| crystal | space group | method | result |
|---|---|---|---|
| rhombohedral Sc4IrZn2Ga | R-3m, rhombohedral | DFT (r2SCAN) | DOS at EF with SOC 0.49 per eV per atom |
| tetragonal Zr4MoPd3 | P4/mmm, tetragonal | DFT (r2SCAN) | Re(ε) at 633 nm -9.2; imaginary dielectric function ε2(633 nm) 17 |
| Mn4(PO4)3 | Cc | r2SCAN+U | NV (300 K) 4.1e+20 cm⁻³; separation of the two highest valence bands in the VBM spin channel 0.00 eV; energy offset to the valence-band maximum of the other spin channel 1.14 eV |
| sørensenite (Na4Be2SnSi6O18·2H2O) | - | DFT (r2SCAN) | number of 3p electrons per silicon atom in filled states 0.9; barycentre of the filled part of the Si 3p band referenced to the valence band edge Ev -4.38 eV; number of 2p electrons per oxygen atom in filled states 5.2; barycentre of the filled part of the O 2p band referenced to the valence band edge Ev -2.64 eV |
| orthorhombic NiHfSnS3 | Cmcm, orthorhombic | r2SCAN+rVV10 | Ni-site Vzz 0.76 ×10²¹ V/m²; EFG asymmetry parameter η at the Ni site 0.77; absolute value of the nuclear quadrupole coupling constant of nickel 2.98 MHz; position of the highest-frequency peak in the nickel NQR spectrum 1.63 MHz; Hf-site Vzz -10.5 ×10²¹ V/m²; EFG asymmetry parameter η at the Hf site 0.38 |
| Ag3RhBr2F6 | C2/m | DFT (r2SCAN) | ρλ along the worst axis 95.7 ×10⁻¹⁶ Ω m²; current spin polarization -11 % |
| Mn2CoAl | P4mm | DFT (r2SCAN) | absorption cross section per particle volume (C_abs/V) for a small sphere immersed in water, 400 to 700 nm 12 μm²/μm³; absorption cross section per particle volume (C_abs/V) for a small sphere immersed in water, 700 to 1350 nm 5.3 μm²/μm³ |
| hexagonal Sc3Co2In3 | P-62m, hexagonal | DFT (r2SCAN) | average QTAIM atomic volume of Sc 11.7 Å³; average QTAIM atomic volume of Co 20.4 Å³; average QTAIM atomic volume of In 25.9 Å³ |
| monoclinic Ba4RhSb | C2/c, monoclinic | DFT (r2SCAN) | average QTAIM atomic volume of Ba 38.5 Å³; average QTAIM atomic volume of Rh 37.8 Å³; average QTAIM atomic volume of Sb 59.5 Å³ |
| rhombohedral Ni3PoO6 | R3, rhombohedral | hybrid DFT (HSE06) | theoretical band gap 1.28 eV |
| Hg3Ga2I2 | P2/m | r2SCAN+rVV10 | interband ε2 at 3 eV 9.8; interband ε2 at 5 eV 7.2 |
| HgGa2Te2S2 | C2 | hybrid DFT (HSE06) | theoretical band gap 1.56 eV |
| tetragonal Cs2TlLaO4 | I-4, tetragonal | r2SCAN+rVV10 | number of 5p electrons per cesium atom in filled states 5.9; barycentre of the filled part of the Cs 5p band referenced to the valence band edge Ev -7.33 eV; number of 6s electrons per thallium atom in filled states 0.9; barycentre of the filled part of the Tl 6s band referenced to the valence band edge Ev -4.68 eV; number of 6p electrons per thallium atom in filled states 0.9; barycentre of the filled part of the Tl 6p band referenced to the valence band edge Ev -2.09 eV |
| LiNb3O8 | P21/c | DFT (r2SCAN) | elastic stiffness C11 175 GPa; elastic stiffness C12 68.4 GPa; elastic stiffness C13 68.5 GPa; elastic stiffness C22 207 GPa; elastic stiffness C23 69.9 GPa; elastic stiffness C33 170 GPa |
| tetragonal FeNi2GaN | P4/mmm, tetragonal | DFT (r2SCAN) | magnetisation μ0M 0.48 T; spin polarization at the Fermi level 7 % |
| tetragonal ZrPd9Sn2 | P4/mmm, tetragonal | DFT (r2SCAN) | elastic stiffness C11 244 GPa; elastic stiffness C12 137 GPa; elastic stiffness C13 136 GPa; elastic stiffness C33 240 GPa; elastic stiffness C44 83.2 GPa; elastic stiffness C66 85.8 GPa |
| tetragonal Pd4Pt4In | I4/mmm, tetragonal | DFT (r2SCAN) | interband ε2 at 3 eV 10; interband ε2 at 5 eV 4.6 |
| tetragonal Fe3NiPt12 | P4/mmm, tetragonal | DFT (r2SCAN) | theoretical band-gap energy (incl. SOC) 0.00 eV |
| cubic Sr4ZnTi3O12 | Im-3m, cubic | DFT (r2SCAN) | λ_dip (reflectance) 670 nm; reflectivity at the dip wavelength 2 % |
| tetragonal V5MoAl2 | I4/mmm, tetragonal | DFT (r2SCAN) | average QTAIM atomic volume of V 12.8 Å³; average QTAIM atomic volume of Mo 19.2 Å³; average QTAIM atomic volume of Al 15.4 Å³ |
| monoclinic SnC2O4 | C2/c, monoclinic | r2SCAN+rVV10 | me* (13° from [001]) 3.0 m_0; CB effective mass me* at 13° from the a* direction 7.5 m_0; electron effective mass along [010] 9.8 m_0 |
| rhombohedral Sc2Pd6B | R-3m, rhombohedral | DFT (r2SCAN) | interband ε2 at 3 eV 16; interband ε2 at 5 eV 7.9 |
| tetragonal Y4Ni3Al16 | P4/mmm, tetragonal | DFT (r2SCAN) | Y-site Vzz -2.51 ×10²¹ V/m²; EFG asymmetry parameter η at the Y site 0.98 |
| orthorhombic BiCu2F8 | I222, orthorhombic | r2SCAN+U | absolute value of the nuclear quadrupole coupling constant of copper 103 MHz; position of the highest-frequency peak in the copper NQR spectrum 51.7 MHz |
| monoclinic CsUO3F | P21/m, monoclinic | DFT (r2SCAN) | energy offset between the first and second valence bands 0.13 eV |
| ZrP2O7 | P21/c | r2SCAN + spin-orbit coupling | VB spin splitting 0.00 meV; spin-splitting coefficient αVB 0.00 eV Å; conduction-band spin splitting 0.00 meV; linear spin-splitting coefficient of the conduction band 0.00 eV Å |
| orthorhombic Ca2RhPtP2 | Pmc21, orthorhombic | DFT (r2SCAN) | volume 19.5 Å^3/atom |
| monoclinic Rb2SrPb2S4 | C2/m, monoclinic | r2SCAN+rVV10 shifted to the HSE06 gap | theoretical absorption onset energy minus bandgap 0.12 eV; direct absorption onset at α = 10 μm⁻¹ 3.02 eV; direct-transition absorption coefficient α(589 nm) 1.2 per μm; ideal solar conversion efficiency of a 0.5 micron thick PV cell without phonon-assisted absorption 19.8 % |
| monoclinic VSb2Se4 | C2/m, monoclinic | r2SCAN+rVV10 | me* (DOS) 0.62 m_0; effective conduction band density of states (300 K) 1.2e+19 cm⁻³; gap to the next-higher conduction band in the same spin channel 0.06 eV; separation between the spin-up and spin-down conduction band minima 0.07 eV; hole mass 3.3 m_0; valence-band density-of-states effective mass 2.4 m_0 |
| rhombohedral Rh2IrIn4 | R-3m, rhombohedral | DFT (r2SCAN) | ρλ along the worst axis 26.0 ×10⁻¹⁶ Ω m² |
| orthorhombic ZrAgB | Cmcm, orthorhombic | DFT (r2SCAN) | unscreened Drude plasma energy 3.86 eV; minimum unscreened plasma energy over polarizations 2.21 eV; lowest-energy plasmon 15.71 eV; solar absorptance αs (opaque) 47 %; luminous transmittance of a 10 nm thick film 28 %; width of the hyperbolic frequency range 0.00 eV |
| LuInO3 | P63cm | hybrid DFT (HSE06) | theoretical lowest direct bandgap 3.54 eV; theoretical band-gap energy (incl. SOC) 3.26 eV |